Calculated properties

FeRuP3 (space group C222_1, #20); r2SCAN+rVV10; mean atomic volume 14.3 A^3/atom
Ti6Co2AuC6 (space group Cmme, #67); r2SCAN meta-GGA; crystal density 6.83 g/cm^3; cohesive energy Ec 6.49 eV atom⁻¹; D(EF) 0.308 per eV per atom
Mg4Mn3Ga3 (space group Cmmm, #65); r2SCAN meta-GGA; net magnetization 0.00 μB per atom
Bi2MnTe4 (space group R-3m, #166); r2SCAN+rVV10; crystal density 7.30 g/cm^3; energy above the lowest-energy combination of other phases 12 meV/atom; cohesive energy Ec 2.99 eV atom⁻¹
VO2 (space group Cmcm, #63); r2SCAN+U; maximum local magnetic moment 1.47 Bohr magnetons; Js 0.00 T; lowest energy among non-FM spin configurations, referenced to FM -9 meV per magnetic atom
Sm2Cr2Co15 (space group R-3m, #166); r2SCAN meta-GGA; mean atomic volume 12.8 A^3/atom
LaY4BiO10 (space group P-1), no spin; r2SCAN+rVV10; formation energy -3.29 eV atom⁻¹
ScZrTiFe6 (space group I-4m2, #119); r2SCAN meta-GGA; formation energy -0.21 eV atom⁻¹
Sc2Mg3Co3 (space group R-3m, #166); r2SCAN meta-GGA; formation energy 0.00 eV atom⁻¹
(111) Mn2FeOs surface (space group P4/mmm, #123); r2SCAN meta-GGA; WF 4.74 eV
Y2Ni2O5 (space group C2/m); r2SCAN+U; crystal density 6.07 g/cm^3; energy above the lowest-energy combination of other phases 110 meV/atom
Zr2CuSi (space group P21/c); r2SCAN meta-GGA; crystal density 6.48 g/cm^3; energy above the lowest-energy combination of other phases 67 meV/atom; cohesive energy Ec 5.57 eV atom⁻¹; D(EF) 0.79 per eV per atom
InSe (space group C2/m, #12); r2SCAN+rVV10; shear modulus G 14 GPa; E 36 GPa
VO (space group Pbcm); r2SCAN+U; net magnetization 0.00 μB per atom
SrAu4S3 (space group P2_1/m, #11); r2SCAN meta-GGA; formation energy -0.66 eV atom⁻¹
Ag2ZrGa (space group Fm-3m, #225); r2SCAN meta-GGA; formation energy -0.10 eV atom⁻¹